{"compound": "HfZr₂S₆", "space_group": "R-3", "system": "Sn_Hf center, 1 in 4", "method": "PET-MAD-S 1.6+D3(BJ) (machine-learned potential)", "substitution energy E_sub [eV]": 4.20}
{"compound": "calcium monophosphide", "space_group": "P-62m", "system": "Pb_P center (site 1 of 2), 1 in 18", "method": "SevenNet-l3i5+D3(BJ) (machine-learned potential)", "substitution energy E_sub [eV]": 2.00}
{"compound": "zinc-blende HgSe", "space_group": "F-43m", "system": "Sc substituting for Hg, 1 in 16", "method": "DFT-PBEsol", "remark": "doubtful: it includes the strain energy of another functional's geometry", "substitution energy E_sub [eV]": -2.41}
{"compound": "ordered PbHf₀.₇₅Ti₀.₂₅O₃", "space_group": "Pm", "system": "Sn_Pb center (site 3 of 3), 1 in 8", "method": "DFT-PBEsol", "substitution energy E_sub [eV]": 0.09}
{"compound": "ThSiSe", "space_group": "I4/mmm", "system": "Sb_Si center, 1 in 10", "method": "DFT-PBEsol", "remark": "doubtful", "substitution energy E_sub [eV]": -0.48}
{"compound": "beta-ZnP2", "space_group": "P21/c", "system": "Ag substituting for Zn (site 2 of 2), 1 in 16", "method": "r²SCAN+D3(BJ)+SOC", "remark": "doubtful", "substitution energy E_sub [eV]": 1.35}
{"compound": "YCuO₃", "space_group": "Pnma", "system": "Hf_Y center, 1 in 8", "method": "PET-OMat-S+D3(BJ) (machine-learned potential)", "substitution energy E_sub [eV]": -1.17}
{"compound": "H₃Sn₂PCO₃Cl₂", "space_group": "P-1", "system": "N_C center, 1 in 4", "method": "DFT-r2SCAN", "remark": "doubtful: it includes the strain energy of another functional's geometry", "substitution energy E_sub [eV]": 1.42}
{"compound": "ordered Cd₀.₇₅Zn₀.₂₅S₀.₂₅Se₀.₇₅", "space_group": "Amm2", "system": "Sb_Zn center, 1 in 4", "method": "SevenNet-0 (machine-learned potential)", "substitution energy E_sub [eV]": 1.33}
{"compound": "CuAl₇", "space_group": "Cm", "system": "Pb_Al center (next to 8 Al and 4 Cu), 1 in 42", "method": "DFT-r2SCAN", "substitution energy E_sub [eV]": 1.63}
{"compound": "Hf₄CuSi", "space_group": "P4/mcc", "system": "Nb_Hf center, 1 in 16", "method": "DFT-PBEsol", "substitution energy E_sub [eV]": 0.15}
{"compound": "LaNi₄Si", "space_group": "Cmmm", "system": "Zr_La center, 1 in 6", "method": "DFT-r2SCAN", "substitution energy E_sub [eV]": -0.20}
{"compound": "MgYbGa₄", "space_group": "P-6m2", "system": "Ca_Yb center, 1 in 6", "method": "DFT-HSE06", "remark": "doubtful: it includes the strain energy of another functional's geometry", "substitution energy E_sub [eV]": 0.13}
{"compound": "ZrGa2-type TiAl₂", "system": "Sb_Ti center, 1 in 12", "method": "SevenNet-0 (machine-learned potential)", "substitution energy E_sub [eV]": 1.82}
{"compound": "D022 NbPd3", "space_group": "I4/mmm", "system": "Y substituting for Nb, 1 in 9", "method": "DFT-PBEsol", "substitution energy E_sub [eV]": -1.25}
{"compound": "IrSn", "space_group": "P-3m1", "system": "Ti_Sn center, 1 in 18", "method": "DFT-PBEsol", "substitution energy E_sub [eV]": -0.11}
{"compound": "SbTe", "space_group": "P-3m1", "system": "Cr_Sb center (site 3 of 3), 1 in 18", "method": "PET-OMat-S+D3(BJ) (machine-learned potential)", "substitution energy E_sub [eV]": 0.93}
{"compound": "silver gallium ditelluride", "space_group": "I-42d", "system": "Ti_Ag center, 1 in 8", "method": "DFT (LDA)", "remark": "doubtful: it includes the strain energy of another functional's geometry", "substitution energy E_sub [eV]": 0.82}
{"compound": "SrScSb", "space_group": "I4/mmm", "system": "Hf_Sc center, 1 in 10", "method": "DFT-r2SCAN", "remark": "doubtful: the cells may be in different spin or electronic states, so their differences needn't come from the stated change", "substitution energy E_sub [eV]": 0.88}
{"compound": "Mg4Pd2Sn5", "space_group": "P2/m", "system": "Sb substituting for Sn (site 2 of 3), 1 in 15", "method": "DFT (LDA)", "remark": "doubtful: it includes the strain energy of another functional's geometry", "substitution energy E_sub [eV]": 0.06}
{"compound": "MoMnGaC", "space_group": "P63mc", "system": "B substituting for C, 1 in 8", "method": "MACE-MPA-0 (machine-learned potential)", "substitution energy E_sub [eV]": -0.24}
{"compound": "Ca₂PdAl₃", "space_group": "R-3m", "system": "In_Al center, 1 in 12", "method": "DFT-PBEsol", "substitution energy E_sub [eV]": 0.05}
{"compound": "Ba₂ZnO₃", "space_group": "C2/c", "system": "C_O center (site 1 of 4), 1 in 12", "method": "DFT-PBEsol", "substitution energy E_sub [eV]": 7.38}
{"compound": "NbGe2", "space_group": "P3212", "system": "Au substituting for Ge, 1 in 18", "method": "DFT-r2SCAN", "substitution energy E_sub [eV]": 0.76}
{"compound": "Ti2AlN", "space_group": "P63/mmc", "system": "Na substituting for Ti, 1 in 16", "method": "DFT-PBEsol", "substitution energy E_sub [eV]": 3.59}
{"compound": "1T-silicon ditelluride", "space_group": "P-3m1", "system": "Cu_Si center, 1 in 9", "method": "DFT-r2SCAN", "remark": "doubtful: it includes the strain energy of another functional's geometry", "substitution energy E_sub [eV]": 0.12}
{"compound": "Y₂AgZn₃Ga₄", "space_group": "P-4m2", "system": "Cd_Zn center (4-fold site), 1 in 12", "method": "DFT-r2SCAN", "substitution energy E_sub [eV]": 0.28}
{"compound": "Ru₆NiAl₇", "space_group": "R-3", "system": "Hg_Al center (next to 2 Ni and 6 Ru), 1 in 14", "method": "DFT-r2SCAN", "remark": "doubtful", "substitution energy E_sub [eV]": 3.38}
{"compound": "ordered Sn₀.₃₇₅Ge₀.₆₂₅Se₀.₂₅Te₀.₇₅", "space_group": "Cm", "system": "Sb_Te center (site 1 of 6), 1 in 18", "method": "DFT (LDA)", "substitution energy E_sub [eV]": 0.66}
{"compound": "CeNi₂Al₃", "space_group": "P6/mmm", "system": "K_Ce center, 1 in 6", "method": "DFT-r2SCAN", "substitution energy E_sub [eV]": 3.79}
{"compound": "wurtz-stannite Cu₂HgSiSe₄", "system": "Mo_Cu center, 1 in 8", "method": "DFT-PBEsol", "substitution energy E_sub [eV]": 3.14}
{"compound": "Y8Ge5Te", "space_group": "I-4", "system": "Bi substituting for Ge (site 1 of 2), 1 in 10", "method": "DFT-r2SCAN", "substitution energy E_sub [eV]": 0.39}